With transition-state theory on r2SCAN+rVV10, we obtain for the reaction O-H* + Mo(C6H6)2 → O-Mo(C6H6)(C6H6·H)* on model native oxide of Cu: Cu2O(100), bridging OH coverage 5.6 per nm² (surface cell area 1.43 nm², p = 10 Pa) (remark: this method missed its lab check on sticking probabilities; a lower path may exist; a structure isn't fully relaxed; the product can fall back, so it assumes a further step that takes 1 s; with estimated vibrations) a lg(r_net / s⁻¹) per site, competing pathways excluded, T = 150 °C of -10.6, a lg(r_net / s⁻¹) per site, competing pathways excluded, T = 250 °C of -11.0, a lg(r_net / s⁻¹) per site, competing pathways excluded, T = 350 °C of -11.1 and a lg(r_net / s⁻¹) per site, competing pathways excluded, T = 450 °C of -11.3.
With DFT-r2SCAN, we obtain for Co migration by the vacancy mechanism in W [Pm-3n] (on W's site, paired with a vacancy of W) (remark: this method missed its lab check on differences between solutes) an Ea for diffusion, equilibrium cv of 6.65 eV and a diffusion activation energy at constant vacancy concentration of 2.89 eV.
Calculations on the gas-phase dissociation MoCl4(OiPr) → MoCl4 + OiPr with B2GP-PLYP-D3(BJ)//ωB97X-D3(BJ) (remark: not checked against measurements) yield a BDE(0 K) of 2.73 eV.
Calculations on an In atom (with a share of the trapped electrons; neighbours O at 2.08, 2.10 and 2.11 Å; nearest metal In at 2.95 Å; 6.15 Å from the defect) at an O vacancy holding one H (charge -1; as H on metal; the missing O was bonded to 3 In; nearest metals In at 1.9 Å, In at 2.0 Å, In at 2.2 Å, Zn at 3.0 Å and In at 3.1 Å) in non-crystalline InGaZnO4 with DFT-r2SCAN (remark: not checked against measurements; a learned potential made the glass; it may ionize in a larger cell; metals trap two of the electrons, and in HSE06 such forms are almost never as stable as charge +1; without the cell's charged background, about 0.2 eV higher per unit of positive charge; with the core hole its sign may differ) yield a ΔEB(In 1s, initial state) with respect to the pristine-film In average of 0.06 eV and an In 1s BE shift (initial state only, same atom, defective minus pristine) of -0.09 eV.
Calculations on MoOCl4 + SiHCl3 → MoO(SiCl3)Cl3 + HCl (silylation, gas phase) with transition-state theory with Eckart tunneling on ωB97M-V//ωB97X-D3(BJ) (ωB97X-V for some structures) (remark: not checked against measurements) yield a log10 of the fraction of collisions leading to reaction at 100 °C (high-pressure limit) of -25.2, a log10 of the fraction of collisions leading to reaction at 200 °C (high-pressure limit) of -21.0, a log10 of the fraction of collisions leading to reaction at 300 °C (high-pressure limit) of -18.3 and a log10 of the fraction of collisions leading to reaction at 400 °C (high-pressure limit) of -16.4.
With PBEsol + Landauer transport, we obtain for the stack of hcp ruthenium (0001) topped by bcc molybdenum (001) (sequence from the lowest layer up, 5:3 near-coincidence of surface cells, strains within 2.6%, 14° rotation between one crystal's close-packed rows and the next's) (remark: the same calculation in r2SCAN missed its lab check; an idealized interface; a lower structure may exist) an ASR (area-specific resistance) of 1.01 fΩ m², a R̄ (incident from bottom Ru) of 65.5 %, an average reflection probability R for electrons incident from the upper Mo side of 53.4 % and a ballistic Landauer conductance per unit area of 0.5897 ×10¹⁵ S/m².
Calculations on near-interfacial V_O in an amorphous Al2O3/InGaZnO4 bilayer, both layers amorphous (6.6 Å from interface 2 in a-InGaZnO4, coordinated by 2 Ga, 1 In and 1 Zn) with HISS (remark: one site in one model; shallow levels aren't counted; includes a wider rearrangement of the stack; a lower structure may be missing) yield a stable charge state at the a-InGaZnO4 VBM of 2 e and a defect charge state with the Fermi level at the conduction band edge of amorphous InGaZnO4 of 0.00 e.
With RPBE, we obtain for rutile IrO2 (remark: not checked against measurements) a squared Drude plasma frequency (ħω_p)² along a of 16.0 eV² and a cc component of the squared intraband plasma frequency, (ħω_p,cc)² of 9.19 eV².
With ωB97M-V//r2SCAN+rVV10, we obtain for SiH2Cl2 on the bare AlN(10-10) surface (undissociated, 1.08 molecules/nm²) (remark: not checked against measurements; at best metastable, as a reacted form is lower in r2SCAN+rVV10) a ΔE_ads (negative means binding) of -0.98 eV.
With r2SCAN ΔSCF, we obtain for a hydroxyl's O at interstitial H (charge -1; with two electrons trapped on metals) in non-crystalline In-Zn oxide of metal composition In:Zn = 1:1 (remark: a learned potential made the glass; most sites may ionize in a larger cell; some sites aren't minima in HSE06; most sites include a lasting rearrangement of the glass; most sites are probably less stable than at charge +1) an O 1s binding energy shift scatter (1σ, 16 sites) of 0.48 eV.
Calculations on the reaction Zr(NMe2)4 → Zr(NMe2)3* + NMe2* (Zr(NMe2)4 = tetrakis(dimethylamido)zirconium) on bare Co(0001) slab (A = 0.84 nm² per cell) with RPBE//r2SCAN+rVV10 (remark: not checked against measurements) yield a ΔE_rxn (separated reactants → adsorbed products) of 1.00 eV.
With optB88-vdW//r2SCAN+rVV10, we obtain for the reaction HfCl4 → HfCl3* + Cl* at a full inhibitor layer of trichloro(propyl)silane (bound by Si(nPr)Cl3 → SiC3H7Cl* + 2 Cl*; 1.3 per nm²) on bare Ru(0001) slab (A = 1.57 nm² per cell) (remark: not checked against measurements; the inhibitors move aside, over an unknown barrier) a ΔE_rxn (separated reactants → adsorbed products) of -2.41 eV.
Calculations on the Mn_Si defect in Si2N2O [#36] (charge-state-specific ground-state geometry) with DD-r2SCAN (remark: not checked against measurements) yield a (-/2-) CTL above the VBM of 4.47 eV, a dε(-1/-2)/dP, referenced to the VBM of 39 meV/GPa and a pressure derivative of the (-1/-2) level depth below the conduction-band minimum of 25 meV/GPa.
With r2SCAN+rVV10, we obtain for the reaction CF3COOH → C2HO2F3(CH3)* (in which the surface's Si-C bond parts, with what it took from the surface in brackets) on methylated amorphous SiO2 with 2.8 Si-CH3/nm² and 1.4 OH/nm² (model of SiOCH) (A = 1.45 nm² per cell) (remark: one patch of a glass that a learned potential made; the slab may have a lower form) a final-state (FS) bond length of the new O–Si bond of 1.61 Å and a length of the new C-C bond in the product of 1.51 Å.
Calculations on an O atom (bonded to 4 In at 2.13 to 2.30 Å) in non-crystalline In2O3 (quenched sample no. 4, free of defects) with DFT-r2SCAN (remark: such values missed their lab check; a learned potential made the glass) yield a C_Q (e²qQ/h) of ¹⁷O of -1.72 MHz and an asymmetry parameter of the nuclear quadrupole interaction of 0.34.
With r2SCAN on r2SCAN+rVV10 geometries, we obtain for a free-standing (100) slab of monoclinic (P21/c) HfO2 with 6 cation layers (4 H2O adsorbed on each surface per 27 Å² cell) (remark: the same calculation in r2SCAN+rVV10 missed its lab check) an E_surf (mean of both faces, relative to the crystal and free H2O at 0 K) of -0.88 J m⁻² and a ΔE per adsorbed H2O with respect to the clean film (negative when adsorption is favored) of -1.206 eV.
Calculations on an O atom (neighbours Ga at 1.82 Å (which has 4 O), Zn at 1.89 Å (4 O), In at 2.10 Å (5 O); 2.66 Å from the defect) at interstitial H (charge -1; as H on metal; nearest metals Zn at 1.8 Å, In at 1.9 Å, Ga at 2.7 Å, In at 3.2 Å and Ga at 3.2 Å) in amorphous In-Ga-Zn-O (In:Ga:Zn = 1:3:2) with LAK on r2SCAN geometries (remark: such values missed their lab check; a learned potential made the glass; usually not the lowest form at this charge) yield a C_Q (e²qQ/h) of ¹⁷O of 4.89 MHz and an asymmetry parameter of the nuclear quadrupole interaction of 0.59.
Calculations on a free pair of neutral krypton and mercury atoms (lowest-energy state found, with respect to the isolated atoms) with scalar-relativistic CCSD(T) (remark: not checked against measurements) yield an interatomic potential energy U(r) at r = 0.5 Å of 3409.0 eV, an interatomic potential energy U(r) at r = 0.6 Å of 1832.5 eV, an interatomic potential energy U(r) at r = 0.7 Å of 1070.1 eV, an interatomic potential energy U(r) at r = 0.8 Å of 652.2 eV, an interatomic potential energy U(r) at r = 0.9 Å of 403.5 eV and an interatomic potential energy U(r) at r = 1 Å of 253.5 eV.
With ωB97M-V//ωB97X-D3(BJ), we obtain for SbBr⁺ → Br⁺ + Sb (gas phase) (remark: not checked against measurements) an energy change on dissociation at 0 K of 6.07 eV.
With PBE0-D3(BJ)//ωB97X-D3(BJ), we obtain for gaseous FeBr2(CO)4⁺ (doublet, cation of: dibromotetracarbonyliron) a quartet–doublet electronic energy gap (EQ − ED) of 0.55 eV.
Calculations on the etch step (*Ge)2(*GeCl)SiCl + Cl(g) → (*Ge)2SiCl2 + *GeCl• (Cl• breaking the Si-Ge dimer bond, from the Si side; Ge in place of three of the site's Si neighbours) on Si(100)-(2×1) surface with every surface dimer terminated by one Cl per atom (surface area of 1.18 nm² per cell) with RPBE//r2SCAN+rVV10 (remark: r2SCAN+rVV10 missed its lab check on barriers; its electronic state is in doubt; other bonds change too; semilocal DFT tends to lower or remove radicals' barriers; the etchant has already bound at the start; the saddle covers only part of the step; the saddle may be that of another motion) yield a reverse barrier of 0.39 eV.
Calculations on the Be_Si defect in zinc blende Ge0.5Si0.5 [#216] (modeled as ordered, q = -2 defects at 1E20/cm³, no phonon scattering by electrons or holes) with PBEsol (partly with r2SCAN force constants) + T-matrix and Boltzmann transport (remark: the same calculation in r2SCAN missed its lab check on dopants that give free carriers; the change in the bonds probably reaches beyond the atoms calculated; the real, disordered material conducts heat much less well) yield a mode-averaged phonon-defect scattering rate at ν = 0.5 THz of 0.0060 ns⁻¹, a mode-averaged phonon-defect scattering rate at ν = 1 THz of 0.098 ns⁻¹, a mode-averaged phonon-defect scattering rate at ν = 1.5 THz of 0.58 ns⁻¹, a mode-averaged phonon-defect scattering rate at ν = 2 THz of 3.4 ns⁻¹, a mode-averaged phonon-defect scattering rate at ν = 3 THz of 25 ns⁻¹ and a mode-averaged phonon-defect scattering rate at ν = 4 THz of 18 ns⁻¹.
With HSE06 on r2SCAN+rVV10 geometries, we obtain for wurtzite GaN with substitutional Zn (4.17% of cations) and substitutional O (4.17% of anions) (cell relaxed to zero stress, single Ga46Zn2N46O2 SQS, lowest-energy polarization inversion path found with no imposed uniformity, 48 f.u.) (remark: not checked against measurements) an energy barrier for polarization reversal of 107.5 meV per formula unit.
With ωB97M-V/SMD//B3LYP-D4 with no outer waters, we obtain for the aqueous conversion of [In(H2PO4)2(H2O)4]⁺ (octahedral, singlet, ligand bound by 2 phosphoryl O, protonated at phosphoryl O ×4) to [In(H2PO4)2(H2O)3]⁺ (octahedral, singlet, ligand bound by 3 phosphoryl O, protonated at phosphoryl O ×4) (balanced by liquid water; ligand, in any protonation state: phosphate) (remark: not checked against measurements) a standard ΔG at 25 °C of 14.4 kJ/mol.